Relaxed structures from a DFT study of In on Pt's site at the 1/2⟨110⟩ edge dislocation in Pt (Fm-3m)

They can include metastable forms and reference structures, such as a clean host or a free molecule. Learned potentials proposed many of the starting structures, and made any amorphous part.

The defect in the dipole's cell (InPt743), relaxed in PBEsol with the first 504 atoms held:
744
Lattice="43.3988 0 0 0.072 27.0599 2.4003 0 0 9.6012" pbc="T T T"
Pt 17.412 1.173 0.75
Pt 43.316 1.232 0.742
Pt 14.518 1.335 0.722
Pt 2.809 1.381 0.715
Pt 5.726 1.518 0.681
Pt 11.602 1.488 0.688
Pt 8.665 1.58 0.66
Pt 23.445 7.534 0.747
Pt 37.28 7.6 0.739
Pt 20.682 7.667 0.737
Pt 40.041 7.738 0.734
Pt 17.937 7.819 0.743
Pt 42.781 7.883 0.747
Pt 20.296 1.009 0.775
Pt 40.439 1.08 0.767
Pt 26.212 7.436 0.76
Pt 28.977 7.391 0.767
Pt 31.743 7.41 0.764
Pt 34.511 7.485 0.752
Pt 2.082 8.025 0.79
Pt 15.229 7.973 0.779
Pt 12.57 8.113 0.848
Pt 4.732 8.146 0.865
Pt 9.952 8.165 0.94
Pt 7.347 8.165 0.953
Pt 4.16 3.632 1.438
Pt 13.181 3.594 1.448
Pt 7.147 3.736 1.368
Pt 10.206 3.72 1.379
Pt 38.896 3.206 1.547
Pt 18.976 3.287 1.53
Pt 16.093 3.446 1.497
Pt 41.762 3.354 1.523
Pt 1.244 3.5 1.489
Pt 21.845 3.13 1.555
Pt 27.621 9.682 1.561
Pt 30.361 9.668 1.561
Pt 33.1 9.714 1.558
Pt 24.885 9.754 1.558
Pt 35.837 9.81 1.553
Pt 22.155 9.873 1.556
Pt 38.565 9.943 1.554
Pt 19.439 10.027 1.564
Pt 41.279 10.098 1.567
Pt 16.738 10.197 1.588
Pt 0.58 10.257 1.594
Pt 3.273 10.402 1.622
Pt 14.047 10.358 1.616
Pt 5.969 10.489 1.647
Pt 11.354 10.469 1.641
Pt 19.589 16.937 1.589
Pt 41.15 17.002 1.604
Pt 0.471 17.15 1.611
Pt 16.879 17.1 1.604
Pt 14.154 17.236 1.605
Pt 3.203 17.269 1.608
Pt 5.941 17.346 1.603
Pt 11.42 17.329 1.602
Pt 8.681 17.368 1.6
Pt 8.66 10.507 1.666
Pt 8.688 5.866 1.974
Pt 5.533 5.843 2.118
Pt 2.531 5.758 2.249
Pt 11.842 5.82 2.151
Pt 20.533 5.422 2.327
Pt 37.377 5.354 2.34
Pt 40.203 5.492 2.32
Pt 17.694 5.571 2.301
Pt 43.044 5.632 2.295
Pt 14.817 5.712 2.26
Pt 4.418 26.31 2.348
Pt 28.963 5.125 2.381
Pt 31.757 5.147 2.376
Pt 26.166 5.177 2.37
Pt 34.561 5.232 2.36
Pt 23.356 5.284 2.35
Pt 23.561 12.097 2.366
Pt 20.851 12.245 2.371
Pt 37.163 12.164 2.366
Pt 39.872 12.318 2.374
Pt 18.147 12.415 2.383
Pt 42.578 12.48 2.388
Pt 1.885 12.632 2.4
Pt 15.444 12.582 2.395
Pt 4.597 12.744 2.408
Pt 12.735 12.714 2.404
Pt 7.311 12.796 2.412
Pt 10.022 12.786 2.411
Pt 18.365 19.305 2.425
Pt 15.608 19.448 2.42
Pt 42.407 19.356 2.429
Pt 1.774 19.486 2.419
Pt 4.543 19.587 2.405
Pt 7.31 19.64 2.396
Pt 10.076 19.632 2.397
Pt 12.842 19.562 2.407
Pt 18.806 25.957 2.397
Pt 42.058 26.018 2.387
Pt 15.921 26.121 2.374
Pt 1.537 26.17 2.368
Pt 13.036 26.275 2.353
Pt 1.36 1.307 3.129
Pt 15.967 1.255 3.136
Pt 13.063 1.415 3.107
Pt 4.264 1.453 3.1
Pt 10.136 1.548 3.07
Pt 7.193 1.566 3.065
Pt 35.895 7.538 3.145
Pt 22.062 7.597 3.141
Pt 19.306 7.742 3.137
Pt 38.662 7.667 3.135
Pt 41.415 7.81 3.138
Pt 18.854 1.091 3.163
Pt 41.877 1.156 3.155
Pt 27.594 7.406 3.165
Pt 30.36 7.392 3.167
Pt 33.126 7.441 3.159
Pt 24.828 7.48 3.154
Pt 16.577 7.897 3.157
Pt 0.738 7.955 3.165
Pt 13.893 8.047 3.209
Pt 3.413 8.092 3.224
Pt 19.528 14.634 3.18
Pt 41.202 14.703 3.189
Pt 16.824 14.803 3.191
Pt 0.512 14.858 3.198
Pt 14.113 14.948 3.196
Pt 3.228 14.984 3.2
Pt 11.395 15.045 3.199
Pt 5.949 15.063 3.201
Pt 8.673 15.086 3.201
Pt 17.132 21.625 3.233
Pt 0.288 21.669 3.225
Pt 3.105 21.793 3.205
Pt 14.31 21.76 3.21
Pt 5.91 21.883 3.187
Pt 8.705 21.911 3.182
Pt 11.502 21.864 3.191
Pt 6.042 8.174 3.312
Pt 11.258 8.158 3.294
Pt 8.649 8.152 3.365
Pt 5.642 3.694 3.805
Pt 8.679 3.743 3.753
Pt 11.704 3.664 3.817
Pt 20.412 3.208 3.944
Pt 40.328 3.28 3.936
Pt 17.537 3.367 3.915
Pt 43.2 3.428 3.908
Pt 14.642 3.522 3.876
Pt 2.696 3.568 3.866
Pt 23.274 3.057 3.967
Pt 37.467 3.132 3.958
Pt 26.252 9.711 3.96
Pt 28.991 9.667 3.962
Pt 31.731 9.684 3.96
Pt 23.519 9.808 3.956
Pt 34.469 9.757 3.956
Pt 20.795 9.947 3.958
Pt 37.202 9.873 3.952
Pt 39.924 10.019 3.959
Pt 18.087 10.111 3.975
Pt 42.631 10.178 3.98
Pt 1.927 10.334 4.009
Pt 15.392 10.281 4.002
Pt 12.701 10.422 4.028
Pt 4.62 10.455 4.034
Pt 18.236 17.021 3.999
Pt 42.508 17.078 4.01
Pt 1.836 17.214 4.011
Pt 15.518 17.173 4.006
Pt 4.572 17.314 4.006
Pt 12.788 17.289 4.004
Pt 7.311 17.365 4.002
Pt 10.051 17.356 4.001
Pt 18.685 23.761 4.029
Pt 42.165 23.816 4.018
Pt 15.818 23.917 4.005
Pt 1.624 23.961 3.997
Pt 4.471 24.086 3.977
Pt 12.964 24.055 3.982
Pt 7.304 24.162 3.959
Pt 10.127 24.151 3.961
Pt 7.317 10.505 4.061
Pt 10.005 10.495 4.056
Pt 7.119 5.864 4.41
Pt 10.266 5.852 4.442
Pt 4.008 5.808 4.603
Pt 13.348 5.773 4.622
Pt 21.946 5.351 4.739
Pt 38.789 5.422 4.731
Pt 19.116 5.496 4.715
Pt 16.263 5.643 4.684
Pt 41.62 5.563 4.709
Pt 1.079 5.698 4.677
Pt 11.596 26.341 4.74
Pt 5.856 26.368 4.736
Pt 8.725 26.417 4.723
Pt 27.565 5.142 4.778
Pt 24.762 5.225 4.761
Pt 33.158 5.183 4.77
Pt 35.968 5.289 4.751
Pt 22.205 12.166 4.768
Pt 38.518 12.239 4.769
Pt 19.498 12.329 4.777
Pt 41.225 12.399 4.781
Pt 16.796 12.501 4.79
Pt 0.532 12.559 4.795
Pt 3.24 12.694 4.805
Pt 14.09 12.654 4.8
Pt 5.954 12.777 4.811
Pt 8.666 12.799 4.812
Pt 11.379 12.758 4.808
Pt 0.39 19.424 4.825
Pt 16.989 19.379 4.824
Pt 3.159 19.541 4.813
Pt 14.225 19.51 4.814
Pt 5.927 19.62 4.8
Pt 8.693 19.644 4.795
Pt 11.458 19.604 4.801
Pt 20.248 25.875 4.81
Pt 40.621 25.941 4.799
Pt 17.364 26.039 4.785
Pt 0.098 26.094 4.778
Pt 2.978 26.243 4.759
Pt 14.478 26.2 4.764
Pt 43.316 1.232 5.543
Pt 14.518 1.335 5.522
Pt 2.809 1.381 5.516
Pt 5.725 1.518 5.482
Pt 11.602 1.488 5.488
Pt 8.665 1.58 5.461
Pt 23.445 7.534 5.547
Pt 37.28 7.6 5.54
Pt 20.682 7.667 5.538
Pt 40.041 7.738 5.535
Pt 17.937 7.819 5.544
Pt 42.781 7.883 5.548
Pt 20.296 1.009 5.575
Pt 40.439 1.08 5.568
Pt 17.412 1.173 5.55
Pt 26.212 7.436 5.561
Pt 28.977 7.391 5.568
Pt 31.743 7.41 5.564
Pt 34.511 7.485 5.552
Pt 2.082 8.025 5.591
Pt 15.229 7.973 5.579
Pt 12.57 8.113 5.649
Pt 20.88 14.547 5.573
Pt 39.849 14.621 5.582
Pt 18.177 14.72 5.586
Pt 42.556 14.782 5.594
Pt 1.869 14.926 5.6
Pt 15.47 14.881 5.594
Pt 4.588 15.03 5.601
Pt 12.755 15.003 5.598
Pt 7.311 15.082 5.602
Pt 10.034 15.073 5.6
Pt 18.548 21.551 5.645
Pt 42.275 21.6 5.635
Pt 1.698 21.734 5.615
Pt 15.719 21.695 5.622
Pt 4.509 21.844 5.595
Pt 12.904 21.818 5.6
Pt 7.308 21.906 5.583
Pt 10.102 21.896 5.585
Pt 4.732 8.146 5.665
Pt 9.952 8.165 5.741
Pt 7.347 8.165 5.753
Pt 4.16 3.632 6.238
Pt 13.181 3.594 6.249
Pt 7.147 3.735 6.168
Pt 10.206 3.72 6.18
Pt 38.896 3.205 6.348
Pt 18.976 3.287 6.331
Pt 16.093 3.446 6.298
Pt 41.762 3.354 6.324
Pt 1.244 3.5 6.29
Pt 21.845 3.13 6.356
Pt 27.621 9.682 6.362
Pt 30.361 9.668 6.362
Pt 33.1 9.714 6.358
Pt 24.885 9.754 6.358
Pt 35.837 9.81 6.354
Pt 22.155 9.873 6.356
Pt 38.565 9.943 6.354
Pt 19.439 10.027 6.365
Pt 41.279 10.098 6.368
Pt 16.738 10.197 6.388
Pt 0.58 10.257 6.395
Pt 3.273 10.402 6.422
Pt 14.048 10.358 6.416
Pt 5.969 10.489 6.448
Pt 11.354 10.469 6.441
Pt 19.589 16.937 6.389
Pt 41.15 17.002 6.404
Pt 0.471 17.15 6.412
Pt 16.879 17.1 6.404
Pt 14.154 17.236 6.406
Pt 3.203 17.269 6.409
Pt 5.941 17.346 6.404
Pt 11.42 17.329 6.403
Pt 8.681 17.368 6.401
Pt 17.25 23.84 6.417
Pt 0.196 23.89 6.408
Pt 3.049 24.027 6.387
Pt 14.389 23.989 6.393
Pt 5.89 24.133 6.367
Pt 11.543 24.111 6.371
Pt 8.715 24.169 6.358
Pt 8.66 10.507 6.466
Pt 8.688 5.866 6.775
Pt 5.533 5.843 6.918
Pt 2.531 5.758 7.05
Pt 11.842 5.82 6.951
Pt 20.533 5.422 7.128
Pt 37.377 5.354 7.141
Pt 40.203 5.492 7.121
Pt 17.694 5.571 7.102
Pt 43.044 5.632 7.095
Pt 14.817 5.712 7.061
Pt 4.418 26.31 7.148
Pt 7.292 26.408 7.126
Pt 10.159 26.393 7.129
Pt 28.963 5.125 7.181
Pt 31.757 5.147 7.177
Pt 26.166 5.177 7.171
Pt 34.561 5.232 7.161
Pt 23.356 5.284 7.151
Pt 23.561 12.097 7.166
Pt 20.851 12.245 7.172
Pt 37.163 12.164 7.166
Pt 39.872 12.318 7.175
Pt 18.147 12.415 7.183
Pt 42.578 12.48 7.188
Pt 1.885 12.632 7.2
Pt 15.444 12.582 7.196
Pt 4.597 12.744 7.208
Pt 12.735 12.714 7.205
Pt 7.311 12.796 7.213
Pt 10.022 12.786 7.211
Pt 18.365 19.305 7.225
Pt 15.608 19.448 7.22
Pt 42.407 19.356 7.229
Pt 1.774 19.486 7.22
Pt 4.543 19.587 7.206
Pt 7.31 19.64 7.197
Pt 10.076 19.632 7.197
Pt 12.842 19.562 7.208
Pt 18.806 25.957 7.197
Pt 42.058 26.018 7.188
Pt 15.921 26.121 7.175
Pt 1.537 26.17 7.169
Pt 13.036 26.275 7.153
Pt 1.36 1.307 7.93
Pt 15.967 1.255 7.937
Pt 13.063 1.415 7.907
Pt 4.264 1.453 7.901
Pt 10.136 1.548 7.87
Pt 7.193 1.566 7.866
Pt 35.895 7.538 7.946
Pt 22.062 7.597 7.942
Pt 19.306 7.742 7.938
Pt 38.662 7.667 7.936
Pt 41.415 7.81 7.938
Pt 18.854 1.091 7.963
Pt 41.877 1.156 7.956
Pt 27.594 7.406 7.965
Pt 30.36 7.392 7.967
Pt 33.126 7.441 7.959
Pt 24.828 7.48 7.954
Pt 16.577 7.897 7.957
Pt 0.738 7.955 7.966
Pt 13.893 8.047 8.01
Pt 3.413 8.092 8.025
Pt 19.528 14.634 7.98
Pt 41.202 14.703 7.989
Pt 16.824 14.803 7.991
Pt 0.512 14.858 7.998
Pt 14.113 14.948 7.997
Pt 3.228 14.984 8.001
Pt 11.395 15.045 7.999
Pt 5.949 15.063 8.002
Pt 8.673 15.086 8.002
Pt 17.132 21.625 8.033
Pt 0.288 21.669 8.025
Pt 3.105 21.793 8.005
Pt 14.31 21.76 8.011
Pt 5.91 21.883 7.988
Pt 8.705 21.911 7.982
Pt 11.502 21.864 7.991
Pt 6.042 8.174 8.112
Pt 11.258 8.158 8.095
Pt 8.649 8.152 8.166
Pt 5.642 3.694 8.605
Pt 8.679 3.743 8.554
Pt 11.704 3.664 8.617
Pt 20.412 3.208 8.744
Pt 40.328 3.28 8.737
Pt 17.537 3.367 8.716
Pt 43.2 3.428 8.709
Pt 14.642 3.523 8.676
Pt 2.696 3.568 8.667
Pt 23.274 3.057 8.768
Pt 37.467 3.132 8.758
Pt 26.252 9.711 8.76
Pt 28.991 9.667 8.763
Pt 31.731 9.684 8.761
Pt 23.519 9.808 8.757
Pt 34.469 9.757 8.756
Pt 20.795 9.947 8.759
Pt 37.202 9.873 8.753
Pt 39.924 10.019 8.759
Pt 18.087 10.111 8.775
Pt 42.631 10.178 8.78
Pt 1.927 10.334 8.809
Pt 15.392 10.281 8.803
Pt 12.701 10.422 8.828
Pt 4.62 10.455 8.834
Pt 18.236 17.021 8.799
Pt 42.508 17.078 8.81
Pt 1.836 17.214 8.811
Pt 15.518 17.173 8.807
Pt 4.572 17.314 8.806
Pt 12.788 17.289 8.805
Pt 7.311 17.365 8.802
Pt 10.051 17.356 8.802
Pt 18.685 23.761 8.83
Pt 42.165 23.816 8.819
Pt 15.818 23.917 8.805
Pt 1.624 23.961 8.798
Pt 4.471 24.086 8.777
Pt 12.964 24.055 8.782
Pt 7.304 24.162 8.76
Pt 10.127 24.151 8.762
Pt 7.317 10.505 8.862
Pt 10.005 10.495 8.857
Pt 7.119 5.864 9.211
Pt 10.266 5.852 9.242
Pt 4.008 5.808 9.403
Pt 13.348 5.773 9.423
Pt 21.946 5.351 9.539
Pt 38.789 5.422 9.531
Pt 19.116 5.496 9.516
Pt 16.263 5.643 9.485
Pt 41.62 5.563 9.51
Pt 1.079 5.698 9.477
Pt 11.596 26.341 9.541
Pt 5.856 26.368 9.536
Pt 8.725 26.417 9.523
Pt 27.565 5.142 9.578
Pt 24.762 5.225 9.562
Pt 33.158 5.183 9.57
Pt 35.968 5.289 9.551
Pt 22.205 12.166 9.569
Pt 38.518 12.239 9.57
Pt 19.498 12.329 9.577
Pt 41.225 12.399 9.581
Pt 16.796 12.501 9.59
Pt 0.532 12.559 9.595
Pt 3.24 12.694 9.605
Pt 14.09 12.654 9.601
Pt 5.954 12.777 9.611
Pt 8.666 12.799 9.613
Pt 11.379 12.758 9.609
Pt 0.39 19.424 9.626
Pt 16.989 19.379 9.625
Pt 3.159 19.541 9.613
Pt 14.225 19.51 9.614
Pt 5.927 19.62 9.6
Pt 8.693 19.644 9.596
Pt 11.458 19.604 9.602
Pt 20.248 25.875 9.61
Pt 40.621 25.941 9.599
Pt 17.364 26.039 9.586
Pt 0.098 26.094 9.578
Pt 2.978 26.243 9.559
Pt 14.478 26.2 9.565
Pt 20.88 14.547 10.374
Pt 39.849 14.621 10.383
Pt 18.177 14.72 10.386
Pt 42.556 14.782 10.395
Pt 1.869 14.926 10.4
Pt 15.47 14.881 10.395
Pt 4.588 15.03 10.401
Pt 12.755 15.003 10.398
Pt 7.311 15.082 10.402
Pt 10.034 15.073 10.401
Pt 18.548 21.551 10.445
Pt 42.275 21.6 10.436
Pt 1.698 21.734 10.415
Pt 15.719 21.695 10.422
Pt 4.509 21.844 10.396
Pt 12.904 21.818 10.4
Pt 7.308 21.906 10.383
Pt 10.102 21.896 10.385
Pt 17.25 23.84 11.217
Pt 0.196 23.89 11.208
Pt 3.049 24.027 11.188
Pt 14.389 23.989 11.194
Pt 5.89 24.133 11.167
Pt 11.543 24.111 11.171
Pt 8.715 24.169 11.158
Pt 7.292 26.408 11.927
Pt 10.159 26.393 11.93
Pt 28.937 0.619 0.828
Pt 26.052 0.723 0.82
Pt 31.804 0.653 0.817
Pt 34.689 0.789 0.804
Pt 23.175 0.852 0.797
Pt 37.565 0.93 0.787
Pt 27.67 16.532 1.516
Pt 30.36 16.52 1.509
Pt 24.975 16.621 1.539
Pt 33.058 16.564 1.532
Pt 27.542 2.892 1.595
Pt 30.363 2.867 1.598
Pt 33.19 2.94 1.583
Pt 24.699 2.994 1.578
Pt 36.038 3.063 1.566
Pt 35.75 16.689 1.556
Pt 22.285 16.768 1.564
Pt 38.444 16.843 1.584
Pt 29.038 18.862 2.226
Pt 31.652 18.838 2.261
Pt 26.431 18.879 2.292
Pt 34.273 18.934 2.339
Pt 29 11.947 2.363
Pt 26.278 11.995 2.364
Pt 31.725 11.964 2.363
Pt 34.448 12.04 2.364
Pt 23.787 18.999 2.365
Pt 21.096 19.148 2.41
Pt 36.945 19.066 2.397
Pt 39.662 19.21 2.424
Pt 36.3 25.719 2.432
Pt 21.689 25.796 2.425
Pt 39.183 25.867 2.411
Pt 30.459 25.447 2.49
Pt 27.495 25.528 2.49
Pt 24.586 25.644 2.452
Pt 33.405 25.585 2.46
Pt 27.507 0.649 3.222
Pt 30.37 0.62 3.217
Pt 33.238 0.71 3.208
Pt 24.618 0.781 3.212
Pt 21.734 0.931 3.188
Pt 36.125 0.857 3.199
Pt 39.003 1.005 3.179
Pt 27.651 14.247 3.156
Pt 30.365 14.227 3.157
Pt 24.938 14.33 3.159
Pt 33.08 14.278 3.16
Pt 35.791 14.391 3.165
Pt 22.231 14.466 3.168
Pt 38.496 14.541 3.176
Pt 40.864 21.53 3.246
Pt 22.825 21.333 3.292
Pt 35.162 21.27 3.3
Pt 38.031 21.392 3.267
Pt 19.966 21.475 3.259
Pt 25.755 21.226 3.364
Pt 32.196 21.171 3.449
Pt 28.846 21.16 3.603
Pt 29.019 16.514 3.911
Pt 31.707 16.523 3.928
Pt 26.323 16.57 3.929
Pt 34.404 16.62 3.944
Pt 26.124 2.933 3.987
Pt 28.953 2.866 3.999
Pt 31.774 2.893 3.992
Pt 34.611 2.996 3.975
Pt 23.631 16.69 3.951
Pt 37.095 16.765 3.97
Pt 20.939 16.852 3.978
Pt 39.795 16.922 3.996
Pt 39.3 23.67 4.044
Pt 33.512 23.395 4.117
Pt 24.461 23.463 4.106
Pt 36.423 23.529 4.074
Pt 21.564 23.604 4.063
Pt 27.405 23.337 4.168
Pt 30.498 23.254 4.171
Pt 30.342 18.868 4.608
Pt 25.117 18.935 4.732
Pt 27.739 18.853 4.651
Pt 32.955 18.872 4.7
Pt 30.36 5.126 4.78
Pt 30.363 11.945 4.763
Pt 24.918 12.039 4.764
Pt 27.638 11.962 4.763
Pt 33.088 11.994 4.764
Pt 35.807 12.097 4.764
Pt 35.6 19 4.773
Pt 22.45 19.072 4.791
Pt 38.296 19.138 4.814
Pt 19.736 19.227 4.822
Pt 41.031 19.283 4.83
Pt 34.854 25.648 4.848
Pt 23.135 25.721 4.842
Pt 37.744 25.795 4.824
Pt 28.989 25.444 4.879
Pt 31.928 25.492 4.863
Pt 26.041 25.576 4.872
Pt 28.943 0.614 5.628
Pt 31.797 0.649 5.617
Pt 26.072 0.707 5.614
Pt 34.674 0.778 5.6
Pt 23.179 0.854 5.6
Pt 37.562 0.93 5.589
Pt 29.007 14.224 5.557
Pt 31.723 14.24 5.561
Pt 26.293 14.279 5.556
Pt 34.437 14.328 5.562
Pt 23.584 14.392 5.563
Pt 37.144 14.463 5.57
Pt 24.276 21.275 5.726
Pt 36.605 21.329 5.687
Pt 21.396 21.403 5.676
Pt 39.446 21.461 5.657
Pt 33.721 21.213 5.753
Pt 27.22 21.182 5.862
Pt 30.511 21.158 5.946
Pt 27.67 16.529 6.319
Pt 30.362 16.511 6.312
Pt 24.975 16.622 6.339
Pt 33.058 16.564 6.337
Pt 27.542 2.889 6.394
Pt 30.362 2.866 6.399
Pt 33.188 2.937 6.383
Pt 24.702 2.992 6.377
Pt 36.036 3.062 6.366
Pt 35.75 16.69 6.356
Pt 22.285 16.768 6.365
Pt 38.444 16.843 6.384
Pt 20.123 23.682 6.445
Pt 40.733 23.743 6.431
Pt 32.012 23.314 6.533
Pt 25.922 23.405 6.545
Pt 23.01 23.534 6.487
Pt 34.974 23.463 6.499
Pt 37.864 23.601 6.461
Pt 28.939 23.268 6.568
Pt 29.045 18.847 7.007
Pt 31.643 18.845 7.041
Pt 26.434 18.876 7.098
Pt 34.268 18.933 7.145
Pt 29.001 11.943 7.164
Pt 26.277 11.992 7.164
Pt 31.726 11.962 7.165
Pt 34.448 12.039 7.164
Pt 23.791 19.001 7.166
Pt 21.099 19.149 7.21
Pt 36.941 19.068 7.198
Pt 39.659 19.211 7.225
Pt 36.297 25.721 7.238
Pt 21.69 25.798 7.227
Pt 39.183 25.869 7.213
Pt 27.527 25.494 7.277
Pt 30.456 25.456 7.263
Pt 24.589 25.648 7.26
Pt 33.382 25.563 7.253
Pt 30.369 0.614 8.029
Pt 27.508 0.652 8.023
Pt 33.233 0.71 8.007
Pt 24.625 0.778 8.006
Pt 21.735 0.93 7.987
Pt 36.119 0.854 7.994
Pt 39.002 1.004 7.978
Pt 27.647 14.237 7.955
Pt 30.365 14.225 7.957
Pt 24.936 14.329 7.959
Pt 33.082 14.276 7.96
Pt 35.792 14.391 7.965
Pt 22.231 14.466 7.968
Pt 38.497 14.54 7.976
Pt 40.864 21.53 8.045
Pt 22.831 21.336 8.099
Pt 35.152 21.271 8.121
Pt 38.028 21.393 8.072
Pt 19.967 21.475 8.058
Pt 25.761 21.225 8.195
Pt 32.168 21.175 8.198
Pt 28.857 21.15 8.302
Pt 29.014 16.504 8.711
Pt 31.709 16.53 8.725
Pt 26.322 16.566 8.729
Pt 34.405 16.621 8.745
Pt 26.124 2.936 8.786
Pt 28.953 2.867 8.799
Pt 31.774 2.894 8.792
Pt 34.611 2.997 8.774
Pt 23.63 16.691 8.751
Pt 37.096 16.765 8.77
Pt 20.938 16.852 8.778
Pt 39.795 16.922 8.796
Pt 39.302 23.67 8.844
Pt 33.491 23.39 8.915
Pt 24.465 23.466 8.917
Pt 36.42 23.531 8.88
Pt 21.562 23.604 8.864
Pt 27.436 23.328 8.962
Pt 30.485 23.251 8.956
Pt 30.343 18.872 9.397
Pt 25.117 18.932 9.535
Pt 27.745 18.85 9.452
Pt 32.949 18.878 9.502
Pt 30.36 5.126 9.581
Pt 30.363 11.947 9.565
Pt 24.917 12.038 9.565
Pt 27.638 11.96 9.565
Pt 33.087 11.995 9.565
Pt 35.807 12.096 9.565
Pt 35.6 18.999 9.576
Pt 22.449 19.072 9.592
Pt 38.298 19.137 9.614
Pt 19.735 19.226 9.621
Pt 41.032 19.282 9.629
Pt 34.84 25.643 9.643
Pt 23.136 25.721 9.642
Pt 37.743 25.794 9.624
Pt 28.996 25.444 9.69
Pt 31.913 25.486 9.67
Pt 26.058 25.57 9.666
Pt 29.007 14.227 10.357
Pt 31.722 14.248 10.359
Pt 26.293 14.278 10.357
Pt 34.438 14.327 10.362
Pt 23.583 14.392 10.364
Pt 37.145 14.463 10.37
Pt 33.677 21.221 10.544
Pt 24.277 21.274 10.528
Pt 36.607 21.328 10.485
Pt 21.387 21.401 10.474
Pt 39.454 21.46 10.456
Pt 27.296 21.186 10.655
In 30.467 21.146 10.772
Pt 20.12 23.682 11.246
Pt 40.736 23.744 11.232
Pt 32.015 23.318 11.349
Pt 25.941 23.4 11.334
Pt 23.007 23.53 11.284
Pt 34.964 23.461 11.293
Pt 37.867 23.598 11.258
Pt 28.928 23.291 11.408
